DFT results

Crystal  Space group  System  Method  Remark  Result
SrMg₅Ni₂  C2/m  -  r2SCAN  -  DOS near EF (about ±0.4 eV) 0.531 states/eV per atom
Sc₈P₃Te₃S  R-3m  neutral scandium vacancy (5-fold site), periodic cell with 30 atoms  r2SCAN  -  average nearest-neighbor outward relaxation at the defect site 0.020 angstrom; maximum host-atom displacement Δr_max 0.122 angstrom
ordered HfSTe₀.₅Se₀.₅  -  sheet  HSE06  doubtful: it includes the strain energy of another functional's geometry  ΔE_mix vs. isostructural 2D HfSTe and 2D HfSSe 0.949 meV per atom
Ca3Mg2Zn2  -  (100) film, about 11 Å thick (on the ordered crystal's own axes), with Cd for the outermost Mg  HISS  -  DOS near EF (about ±0.2 eV) 0.604 states/eV per atom
CaLaYAg  P4mm  (110) surface plane, 10.2 Å thin film  HSE06  -  WF 2.94 eV
PtAg2Cu4  R3m  (11-20) surface, 5.4 Å film  HISS  -  DOS near EF (about ±0.2 eV) 0.260 states/eV per atom
Sc₄InSnC₂  P-6m2  (11-20) surface plane, 8.3 Å thin film  HSE06  doubtful: it includes the strain energy of another functional's geometry  γ_surf 1.58 J m-2
NiCu8  I4/mmm  (001) surface, 7.1 Å film  HSE06  doubtful: it includes the strain energy of another functional's geometry  γ_surf 1.50 J m-2
Ca2Pd2Cu  C2/m  Pt substituting for Pd, 1 in 12  HSE06  -  DOS near EF (about ±0.4 eV) 0.277 states/eV per atom
Na₂ScCrSe₄  P2/m  -  HSE06  -  theoretical largest Eg near the Fermi energy 1.283 eV; theoretical HOMO-LUMO energy gap ΔEHL 1.283 eV; maximum spin magnetic moment on a single atom 3.182 μ_B
ordered Al₀.₂₅In₀.₂₅Ga₀.₅P₀.₂₅Sb₀.₇₅  Pm  -  PBEsol  -  heat of formation -0.11 eV per atom
V₁₀Ge₇  P-31m  -  HSE06  -  DOS near EF (about ±0.4 eV) 0.508 states/eV per atom
TaNb2  -  (001) film, about 10 Å thick  PBEsol  -  DOS near EF (about ±0.2 eV) 1.048 states/eV per atom
ErRuAuSn  I-4m2  -  HSE06  -  magnetization M 0.78 Bohr magnetons per atom
Pt₂NiSi₄  R-3m  (11-20) surface plane, 7.5 Å thin film  PBEsol  -  γ_surf 1.48 J m-2
Mg2InN  P63/mmc  (11-20) surface, 4.8 Å film  HSE06  doubtful: it includes the strain energy of another functional's geometry  γ_surf 1.30 J m-2
alpha-CaF₂  -  chromium on the calcium site, 1 of 8 replaced  PBEsol  -  theoretical HOMO-LUMO energy gap ΔEHL 0.889 eV
YSc2CuAl3Ge2  Amm2  (010) surface, 17.7 Å film  r2SCAN  -  mean NN distance 2.638 angstrom; film thickness (nucleus to nucleus) 16.38 angstrom; shortest interatomic contact 2.509 angstrom
Mg₃PtPd₂Ga₃  P-62m  (10-10) surface plane, 18.0 Å thin film  r2SCAN  -  DOS near EF (about ±0.2 eV) 0.355 states/eV per atom
ordered ZnP₀.₅As₁.₅  Cmc2₁  -  SG4  doubtful: it includes the strain energy of another functional's geometry  heat of formation 0.01 eV per atom
MgSc2Co  P4/mmm  Zr substituting for Sc, 1 in 16  PBEsol  -  substitutional energy 0.36 eV
TaCrGe  P-62m  (10-10) surface, 17.4 Å film  r2SCAN  doubtful  WF 4.39 eV
CrIr  P4/mmm  (110) surface plane, 16.8 Å thin film  TASK  doubtful: the cells may be in different spin or electronic states, so their differences needn't come from the stated change  magnetization M 1.50 Bohr magnetons per atom
Ca₃Ga₂Ge₄  C2/m  aluminum on the germanium site (next to 1 Ga and 2 Ge), 1 of 12 replaced  MACE-MPA-0 (machine-learned potential)  -  substitutional energy 0.25 eV